Simulation summary

Formula & Symmetry & Functional & Result \\
\hline
CaLaPtAu & Amm2 & DFT-r2SCAN & Au 5d PDOS per atom integrated over occupied states 9.7; centre of gravity of the occupied Au 5d states with respect to the Fermi energy -5.01 eV \\
Ba$_6$Sc$_2$Ga$_4$O$_{15}$ & No. 13 & DFT-r2SCAN & Ba 5p PDOS per atom integrated over occupied states 5.9; mean energy of the filled barium 5p states measured from the valence band edge -10.35 eV; Sc 3d PDOS per atom integrated over occupied states 1.2; mean energy of the filled scandium 3d states measured from the valence band edge -2.11 eV; Ga 4s PDOS per atom integrated over occupied states 0.5; mean energy of the filled gallium 4s states measured from the valence band edge -4.98 eV \\
CaPdCuSi2 & I-4m2 & DFT-r2SCAN & Pd 4d PDOS per atom integrated over occupied states 9.3; centre of gravity of the occupied Pd 4d states with respect to the Fermi energy -3.96 eV; Cu 3d PDOS per atom integrated over occupied states 9.7; centre of gravity of the occupied Cu 3d states with respect to the Fermi energy -3.49 eV; Si 3p PDOS per atom integrated over occupied states 3.3; centre of gravity of the occupied Si 3p states with respect to the Fermi energy -3.26 eV \\
Gd$_2$GeCl$_2$ & No. 164 & r²SCAN+rVV10 & Ge 4p PDOS per atom integrated over occupied states 3.2; mean energy of the filled germanium 4p states measured from the valence band edge -1.21 eV; Cl 3p PDOS per atom integrated over occupied states 5.4; mean energy of the filled chlorine 3p states measured from the valence band edge -5.07 eV \\
Fe$_{10}$OF$_{19}$ & No. 38 & r²SCAN+U & Fe 3d PDOS per atom integrated over occupied states 6.1; mean energy of the filled iron 3d states measured from the valence band edge -3.77 eV; O 2p PDOS per atom integrated over occupied states 5.2; mean energy of the filled oxygen 2p states measured from the valence band edge -3.58 eV; F 2p PDOS per atom integrated over occupied states 5.7; mean energy of the filled fluorine 2p states measured from the valence band edge -5.74 eV \\
Y2AgSb4 & P-4m2 & r²SCAN+rVV10 & Y 4d PDOS per atom integrated over occupied states 2.2; centre of gravity of the occupied Y 4d states with respect to the Fermi energy -2.46 eV; Ag 4d PDOS per atom integrated over occupied states 9.7; centre of gravity of the occupied Ag 4d states with respect to the Fermi energy -5.36 eV; Sb 5s PDOS per atom integrated over occupied states 1.6; centre of gravity of the occupied Sb 5s states with respect to the Fermi energy -9.24 eV \\
AgHgTeI & No. 160 & r²SCAN+rVV10 & Ag 4d PDOS per atom integrated over occupied states 9.9; mean energy of the filled silver 4d states measured from the valence band edge -3.43 eV; Hg 5d PDOS per atom integrated over occupied states 10; mean energy of the filled mercury 5d states measured from the valence band edge -6.91 eV; Te 5s PDOS per atom integrated over occupied states 1.9; mean energy of the filled tellurium 5s states measured from the valence band edge -11.23 eV \\
CaNi2(PO4)2 & R-3 & r²SCAN+U & Ni 3d PDOS per atom integrated over occupied states 8.2; mean energy of the filled nickel 3d states measured from the valence band edge -2.43 eV; P 3p PDOS per atom integrated over occupied states 1.1; mean energy of the filled phosphorus 3p states measured from the valence band edge -5.20 eV; O 2p PDOS per atom integrated over occupied states 5.1; mean energy of the filled oxygen 2p states measured from the valence band edge -3.00 eV \\
(N$_2$H$_6$)(AsF$_3$)F$_2$ & No. 40 & r²SCAN+rVV10 & As 4s PDOS per atom integrated over occupied states 1.6; mean energy of the filled arsenic 4s states measured from the valence band edge -5.94 eV; As 4p PDOS per atom integrated over occupied states 1.3; mean energy of the filled arsenic 4p states measured from the valence band edge -3.69 eV; N 2p PDOS per atom integrated over occupied states 3.8; mean energy of the filled nitrogen 2p states measured from the valence band edge -6.06 eV \\
Ca4TlPbN2 & Amm2 & DFT-r2SCAN & Tl 6s PDOS per atom integrated over occupied states 1.6; centre of gravity of the occupied Tl 6s states with respect to the Fermi energy -6.36 eV; Tl 6p PDOS per atom integrated over occupied states 2.2; centre of gravity of the occupied Tl 6p states with respect to the Fermi energy -1.95 eV; Pb 6s PDOS per atom integrated over occupied states 1.7; centre of gravity of the occupied Pb 6s states with respect to the Fermi energy -8.47 eV \\
Ba$_3$Mg$_4$Ge$_4$ & No. 71 & DFT-r2SCAN & Ba 5p PDOS per atom integrated over occupied states 6.0; centre of gravity of the occupied Ba 5p states with respect to the Fermi energy -13.77 eV; Ge 4s PDOS per atom integrated over occupied states 1.7; centre of gravity of the occupied Ge 4s states with respect to the Fermi energy -8.18 eV; Ge 4p PDOS per atom integrated over occupied states 4.2; centre of gravity of the occupied Ge 4p states with respect to the Fermi energy -1.98 eV \\
NpFeRh$_2$ & No. 123 & DFT-r2SCAN & Np 6d PDOS per atom integrated over occupied states 3.0; centre of gravity of the occupied Np 6d states with respect to the Fermi energy -3.30 eV; Np 5f PDOS per atom integrated over occupied states 4.0; centre of gravity of the occupied Np 5f states with respect to the Fermi energy -1.33 eV; Fe 3d PDOS per atom integrated over occupied states 6.5; centre of gravity of the occupied Fe 3d states with respect to the Fermi energy -3.24 eV \\
NaPtRhO4 & Imma & DFT-r2SCAN & Pt 5d PDOS per atom integrated over occupied states 7.7; mean energy of the filled platinum 5d states measured from the valence band edge -4.11 eV; Rh 4d PDOS per atom integrated over occupied states 7.3; mean energy of the filled rhodium 4d states measured from the valence band edge -2.06 eV; O 2p PDOS per atom integrated over occupied states 4.9; mean energy of the filled oxygen 2p states measured from the valence band edge -4.41 eV \\
Mg10In6Ga & P-31m & DFT-r2SCAN & Ga 4p PDOS per atom integrated over occupied states 2.8; centre of gravity of the occupied Ga 4p states with respect to the Fermi energy -2.52 eV \\
LaPdScSe$_3$ & No. 11 & DFT-r2SCAN & Se 4p PDOS per atom integrated over occupied states 4.6; centre of gravity of the occupied Se 4p states with respect to the Fermi energy -3.56 eV \\
Fe$_3$Ni$_3$Pd$_2$ & No. 47 & DFT-r2SCAN & Fe 3d PDOS per atom integrated over occupied states 6.6; centre of gravity of the occupied Fe 3d states with respect to the Fermi energy -3.36 eV; Ni 3d PDOS per atom integrated over occupied states 8.8; centre of gravity of the occupied Ni 3d states with respect to the Fermi energy -2.21 eV; Pd 4d PDOS per atom integrated over occupied states 9.3; centre of gravity of the occupied Pd 4d states with respect to the Fermi energy -3.91 eV \\
BaPbMnSe$_3$ & No. 63 & r²SCAN+rVV10 & Ba 5p PDOS per atom integrated over occupied states 6.0; mean energy of the filled barium 5p states measured from the valence band edge -13.03 eV; Pb 6s PDOS per atom integrated over occupied states 2.0; mean energy of the filled lead 6s states measured from the valence band edge -7.02 eV; Pb 6p PDOS per atom integrated over occupied states 1.7; Mn 3d PDOS per atom integrated over occupied states 5.4 \\
PaNBr & R-3m & r²SCAN+rVV10 & Pa 6d PDOS per atom integrated over occupied states 1.9; mean energy of the filled protactinium 6d states measured from the valence band edge -4.67 eV; Pa 5f PDOS per atom integrated over occupied states 1.6; mean energy of the filled protactinium 5f states measured from the valence band edge -2.21 eV; N 2p PDOS per atom integrated over occupied states 3.7; mean energy of the filled nitrogen 2p states measured from the valence band edge -4.26 eV \\
Dy3Pd2Ga9 & Immm & DFT-r2SCAN & Dy 5d PDOS per atom integrated over occupied states 2.2; centre of gravity of the occupied Dy 5d states with respect to the Fermi energy -3.06 eV; Pd 4d PDOS per atom integrated over occupied states 9.2; centre of gravity of the occupied Pd 4d states with respect to the Fermi energy -3.95 eV; Ga 4s PDOS per atom integrated over occupied states 1.0; centre of gravity of the occupied Ga 4s states with respect to the Fermi energy -7.49 eV \\
KCrSe$_2$ & No. 166 & DFT-r2SCAN & K 3p PDOS per atom integrated over occupied states 6.0; mean energy of the filled potassium 3p states measured from the valence band edge -14.16 eV; Cr 3d PDOS per atom integrated over occupied states 4.7; mean energy of the filled chromium 3d states measured from the valence band edge -1.93 eV; Se 4p PDOS per atom integrated over occupied states 4.9; mean energy of the filled selenium 4p states measured from the valence band edge -2.39 eV \\
L12 FeNi3 & Pm-3m & DFT-r2SCAN & Fe 3d PDOS per atom integrated over occupied states 6.6; centre of gravity of the occupied Fe 3d states with respect to the Fermi energy -3.84 eV; Ni 3d PDOS per atom integrated over occupied states 8.8; centre of gravity of the occupied Ni 3d states with respect to the Fermi energy -2.52 eV \\
Ba$_2$SiO$_4$ & No. 62 & DFT-r2SCAN & Ba 5p PDOS per atom integrated over occupied states 5.9; mean energy of the filled barium 5p states measured from the valence band edge -10.63 eV; Si 3p PDOS per atom integrated over occupied states 0.9; mean energy of the filled silicon 3p states measured from the valence band edge -3.25 eV; O 2p PDOS per atom integrated over occupied states 5.3; mean energy of the filled oxygen 2p states measured from the valence band edge -1.76 eV \\
C14H14Cl2N2O4 & P21 & r²SCAN+rVV10 & N 2p PDOS per atom integrated over occupied states 3.7; mean energy of the filled nitrogen 2p states measured from the valence band edge -5.71 eV; Cl 3p PDOS per atom integrated over occupied states 5.1; mean energy of the filled chlorine 3p states measured from the valence band edge -2.75 eV \\
V$_2$Zn$_2$Ga & No. 63 & DFT-r2SCAN & Ga 4p PDOS per atom integrated over occupied states 2.8; centre of gravity of the occupied Ga 4p states with respect to the Fermi energy -3.21 eV \\